r2SCAN meta-GGA run on Cd4PoTe3 (I-42m, no. 121) finished: electronic permittivity by r2SCAN = 8.23
r2SCAN meta-GGA run on Hg6SiAs2S2F6 (P3m1) finished: electronic permittivity by r2SCAN = 4.84
r2SCAN meta-GGA run on AlInCu2Te4 (I-4, no. 82) finished: electronic permittivity by r2SCAN = 9.89
r2SCAN meta-GGA run on magnesium indium selenide (Imma, no. 74) finished: electronic permittivity by r2SCAN = 8.10
r2SCAN meta-GGA run on CsSb2O8P (C2/m, no. 12) finished: electronic permittivity by r2SCAN = 2.87
r2SCAN meta-GGA run on Zn2Ge2AsP3 (C2, no. 5) finished: electronic permittivity by r2SCAN = 11.15
r2SCAN meta-GGA run on Hg2CdZnS4 (P-4) finished: electronic permittivity by r2SCAN = 7.53
r2SCAN meta-GGA run on Lu2Ba3O5I2 (I4/mmm, no. 139) finished: electronic permittivity by r2SCAN = 3.95
r2SCAN meta-GGA run on sodium ditungstate (Cmc21, no. 36) finished: electronic permittivity by r2SCAN = 4.30
r2SCAN meta-GGA run on RaHgTe2 (I4/mcm) finished: electronic permittivity by r2SCAN = 7.23
r2SCAN meta-GGA run on PoO4Te (Pca21, no. 29) finished: electronic permittivity by r2SCAN = 5.62
r2SCAN meta-GGA run on LiSmS2 (C2/m) finished: electronic permittivity by r2SCAN = 5.75
r2SCAN meta-GGA run on LuSeCl (Pmmn) finished: electronic permittivity by r2SCAN = 4.58
r2SCAN meta-GGA run on AgSr2AsTe (P63/mmc, no. 194) finished: electronic permittivity by r2SCAN = 9.04
r2SCAN meta-GGA run on bismuth phosphate (I41/amd, no. 141) finished: electronic permittivity by r2SCAN = 3.93
r2SCAN meta-GGA run on Rb4Sr2ZrNbO7N (Pc) finished: electronic permittivity by r2SCAN = 3.69
r2SCAN meta-GGA run on Cs4Li4Cu2Ga2Se5S3 (P2) finished: electronic permittivity by r2SCAN = 4.53
r2SCAN meta-GGA run on Al2GaBeGeN5 (C2221, no. 20) finished: electronic permittivity by r2SCAN = 4.73
r2SCAN meta-GGA run on VBeLiO4 (I-4, no. 82) finished: electronic permittivity by r2SCAN = 3.35
r2SCAN meta-GGA run on NbRbSe2 (Pnma, no. 62) finished: electronic permittivity by r2SCAN = 8.16
r2SCAN meta-GGA run on Ag2Sr2SeSF2 (Pmma, no. 51) finished: electronic permittivity by r2SCAN = 4.90
r2SCAN meta-GGA run on BTe (P63/mmc, no. 194) finished: electronic permittivity by r2SCAN = 8.19
r2SCAN meta-GGA run on AcHO (P4/nmm, no. 129) finished: electronic permittivity by r2SCAN = 4.12
r2SCAN meta-GGA run on Ba2Sn2AsP3 (Fmm2) finished: electronic permittivity by r2SCAN = 10.28